Simulation summary

formula  space group  case  theory  remark  result
isolated ZnO(0001) slab of 6 cation planes built from the P6_3mc wurtzite phase  -  2×2 lateral cell of 36 Å², positive face decorated with OH⁻ and negative face with H⁺, 1 per face per cell  r2SCAN on r2SCAN+rVV10 geometries  not checked against measurements; unsure, as the film's gap is nearly or fully closed in r2SCAN+rVV10; includes the effect of the field from its faces' net charge; the bare film is only metastable  energy change from the bare film (per pair of charges put on the faces, taking up H2O, negative if favorable) -3.607 eV
clean (111) surface of platinum  -  surface Pt atom (bonded to H and 9 Pt, and to Si of the adsorbate; 0.2 Å above the adsorbate-free surface's top heavy atom) beside reacted SiH(NMe2)3 (split into C6H18N3Si (on Pt) and H (on Pt)), coverage 0.94 × 10¹⁴ cm⁻²  r2SCAN on r2SCAN+rVV10 geometries  other products may be lower  Bader charge of Pt (ground state) -0.57 e; Bader charge of Pt (with the core hole, counting its charge) -0.43 e
Ni(TMEDA)Cl₂* + AlH(CH₃)₂* → Ni(TMEDA)Cl* + AlH(CH₃)₂Cl* on Al-terminated NiAl(100)  -  tmeda: tetramethylethylenediamine  harmonic transition-state theory on optB88-vdW//rev-vdW-DF2  the same calculation in rev-vdW-DF2 missed its lab check on barriers; a bond is so stretched that an adsorbate may be little more than its pieces; the barrier may be far too high, as the path may not begin at the reactant's lowest pose; only an estimate, as no saddle converged  log10 of the backward rate constant in s⁻¹ (300 °C, per site at unit coverages) 8.5
an O vacancy with added 2 F near the interface of HfO2/SiO2 on Si(001)  -  0.1 Å into the amorphous SiO2 from interface 1, the upper (001) face of Si against SiO2  HSE06  one site in one model  net spin moment (charge state 0) 0.00 μB
Al:Hf₀.₅Zr₀.₅O₂ in the antipolar Pbca phase, 12.5 cation% Al, with compensating V_O on 3.12% of O sites  -  film constrained in plane to the (001) net of the polar phase, biaxially strained by +2%, own lowest-energy orientation, alloy modeled by one Hf₁₄Zr₁₄Al₄O₆₂ SQS  r2SCAN+rVV10  not checked against measurements  shortest edge of the pseudocubic cell 4.895 Å; middle edge of the pseudocubic cell 5.096 Å; longest edge of the pseudocubic cell 5.333 Å
molybdenum  Im-3m, #229  Sb(Mo) defect  PBEsol on r2SCAN geometries  not checked against measurements  solution energy (against bulk Sb) 0.55 eV
ferroelectric lithium tantalate  -  Er(Li) defect  r2SCAN  -  distance from the Er atom to its nearest neighbour, O (charge +2) 2.14 Å; displacement of the Er atom from the lattice site (charge +2) 0.27 Å
monoclinic hafnium oxide  -  Ag(Hf) defect, charge 0, spin 1/2, about C1 symmetry, nucleus: Hf with 7 O at 2.04 to 2.26 Å, 2.1 Å from the atom with the most spin  r2SCAN on HSE06 geometries  -  net spin on the atom (in its Voronoi cell) -0.008 electrons
third transition state in the aqueous cleavage of the Sc-O bond of Sc(OH)2(H2O)-OSi(OH)3 (a cluster model of a silicate of Sc) by HCl  -  3 further explicit waters, etchant at 1 mol/L, its parts already together, a path on which the metal first binds the new group; at this point: Sc-O breaks  B3LYP-D4/C-PCM  -  Sc-O distance (bond to the leaving group) 3.136 Å; magnitude of the imaginary frequency 66 cm-1
an O vacancy in amorphous In-Sb oxide (In:Sb = 5:1)  -  10 sampled sites that can trap electrons, Fermi level at the conduction band minimum  HSE06 (relaxed in HSE06)  a learned potential made the glass; not checked against measurements  share of sites whose stable charge is +2 90 %; share of sites whose stable charge is 0 10 %
GaN in the flat-layer P6_3/mmc-type hexagonal structure (planarity imposed), with Ca on 12.5% and Ge on 12.5% of cation sites  -  zero external stress, random alloy modelled by one Ga₃₆Ca₆Ge₆N₄₈ SQS  r2SCAN+rVV10  -  effective coordination number of N 3.6; mean bond length of N 1.975 Å
CH₃ adsorbed on Ru(0001) with an O precoverage of 11.8 nm⁻²  -  lateral cell area: 1.02 nm²  optB88-vdW//rev-vdW-DF2  the same calculation in rev-vdW-DF2 missed its lab check on clean surfaces  adsorption energy (negative if bound) -1.57 eV; change in adsorption energy from the clean surface (positive if weaker) 0.76 eV